Computed values

A neutral Pt-on-Ge antisite in Ti3Pt3Ge2Si (Imm2) (36-atom cell, from the pure elements) was studied in TM (remark: doubtful: it includes the strain energy of another functional's geometry), where its formation energy equals 2.54 eV. Within r²SCAN+SOC, Ti3Te (Pm-3m) is found to have a density of states within about 0.2 eV of the Fermi level of 1.230 states/eV per atom. Within DFT (r2SCAN), Mo substituting for Nb in NbGe2 (P3212) (1 in 9) is found to have a lattice constant a of 4.963 Å, a lattice constant c of 6.763 Å, a mean distance from the doped site to its 10 nearest neighbours of 2.773 Å and a change in volume per atom of -0.777 %. Within DFT (r2SCAN), vanadium incorporated on the Nb sublattice in AuNb3 (Pm-3n) (16.7% V doping) is found to have a density of states within about 0.4 eV of the Fermi level of 0.981 states/eV per atom, a spin polarisation near the Fermi level of 15.12 %, a net spin moment of the cell of 2.203 μB and a largest spin moment on one atom of 1.571 μB.